compound & symmetry & method & energy of formation [eV/atom] \\
\hline
orthorhombic ZnSnS & Pmm2, no. 25 & r2SCAN+rVV10 & -0.57 \\